When an O atom (bonded to 3 Ga; 3.18 Å from the defect) at interstitial H (charge -1; as H on metal; nearest metals Ga at 1.6 Å, Ga at 2.2 Å, Ga at 2.5 Å, Ga at 2.6 Å and Ga at 3.2 Å) in a-Ga<sub>2</sub>O<sub>3</sub> is calculated with HSE06 on r2SCAN geometries (remark: such values missed their lab check; a learned potential made the glass; usually not the lowest form at this charge; includes a lasting rearrangement of the glass), the ¹⁷O QCC (C_Q) is 4.16 MHz. When Si-site Mn in beta-Si<sub>3</sub>N<sub>4</sub> (charge -2, spin 5/2, about Cs symmetry, nucleus: N with 2 Si at 1.64 Å and 1 Mn at 1.99 Å, 1.99 Å from the atom with the most spin) is calculated with HSE06, the p contribution to the site's PAW-sphere spin magnetisation is 0.017 electrons.